First-principles data

formula  space group  case  theory  remark  result
adsorbate-free amorphous Al₂O₃  -  etch step *OH + *OH → *O + H2O(g) (H2O forming from OH and a neighbouring OH; once the site has reacted with 2 HF), at a site with one O that starts bonded to H at 0.97, Al at 1.86 and Al at 1.87 Å, whose 0.97 Å bond breaks, 1.11 nm² cell  rev-vdW-DF2//r2SCAN+rVV10  not checked against measurements; includes a rearrangement after desorption; one patch of a glass that a learned potential made  desorption energy E_des of the volatile product 0.53 eV
a-In-Ga-Zn-O (In:Ga:Zn = 4:1:1) containing an O_i defect  -  site hosting a peroxo group at defect charge 0, one O bound to two In (2.15, 2.37 Å) and the other to three In (2.15, 2.28, 2.38 Å)  HISS  a learned potential made the glass; not checked against measurements, and a related check on crystals missed; one site in one model; includes a lasting rearrangement of the glass  (2−/0) CTL below the CBM 1.23 eV; (2−/0) CTL above the VBM 1.86 eV
baddeleyite-type HfO₂  -  point defect Wᵢ, total magnetic moment 0 μB for q = 0 and 1 μB for q = -1  r2SCAN  the spin is unsure; a lower electronic state was found; the host also self-traps holes; from an extrapolated curve; such barriers missed their lab check, and real ones can be far lower  Marcus activation energy for hole capture by the defect in charge state -1 1.86 eV
cubic Y₂O₃  -  Hᵢ-Hf_Y complex, charge -1, C1 symmetry, atom: the defect's H, with 4 Y and 6 O as neighbours  r2SCAN  -  largest wavenumber from the one-atom partial Hessian (rest of the lattice frozen) 1164 cm⁻¹; second-highest vibrational wavenumber from the single-atom partial Hessian (all other atoms frozen) 1099 cm⁻¹; single-atom vibrational frequency in the softest direction with all other atoms frozen 915 cm⁻¹
α-cristobalite SiO₂(101) surface with 4.9 single silanol groups per nm²  -  C atom (in C6H16HfN2O; bonded to 2 H, N and C; one of 2 alike) of the adsorbed product of the step O-Hf(NEtMe)3* + O → O-HfO(NEtMe)2* + NEtMe (earlier: Hf(NEtMe)4 binds at O-H and loses NEtMe as HNEtMe), surface concentration Γ = 0.61 nm⁻²  r2SCAN ΔSCF on r2SCAN+rVV10 geometries  not checked against measurements; the product may have lower forms  C 1s CLS relative to C bonded to 2 H, one N and one C in an isolated Hf(NEtMe)4 molecule 0.59 eV; ΔBE_initial(C 1s) vs. C bonded to 2 H, N and C in gaseous Hf(NEtMe)4 1.24 eV; carbon 1s core-level shift, final-state component, relative to C bonded to 2 H, N and C in gaseous TEMAH -0.65 eV
ZnTe  F4̄3m, No. 216  point defect Sb_Te, net charge -1 per defect, number density 1 x 10^20/cm^3, scattering by free charge carriers excluded  PBEsol (partly with r2SCAN force constants) + T-matrix and Boltzmann transport  the same calculation in r2SCAN missed its lab check on dopants that give free carriers; the change in the bonds probably reaches beyond the atoms calculated  average phonon-defect scattering rate at 0.5 THz due to the mass difference only 0.00021 ns⁻¹; average phonon-defect scattering rate at 1 THz due to the mass difference only 0.0056 ns⁻¹; average phonon-defect scattering rate at 1.5 THz due to the mass difference only 0.068 ns⁻¹; average phonon-defect scattering rate at 2 THz due to the mass difference only 0.067 ns⁻¹
zinc-blende GaAs  F-43m  interstitial Ir, charge -1, atom: Ga with 1 Ir at 2.38 Å and 4 As at 2.38 to 2.79 Å, 2.4 Å from the defect  r2SCAN ΔSCF  such values missed their lab check, which had only other elements; one k-point can split like atoms by about 0.3 eV  binding-energy shift of the Ga 2p photoemission peak from its position in the defect-free material -0.62 eV; Ga 2p initial-state CLS vs. defect-free bulk -0.51 eV; final-state contribution to the Ga 2p core-level shift relative to the perfect crystal -0.11 eV
amorphous Ga-Zn oxide (Ga:Zn = 1:1)  -  O atom (bonded to 1 Ga and 2 Zn; 3.90 Å from the defect) at interstitial H (charge +1; as a hydroxyl; nearest metals Ga at 2.4 Å, Ga at 2.4 Å, Zn at 2.5 Å, Zn at 2.6 Å and Zn at 2.9 Å)  LAK on r2SCAN geometries  such values missed their lab check; a learned potential made the glass; the sign means little, as η is near 1  C_Q(¹⁷O) 4.09 MHz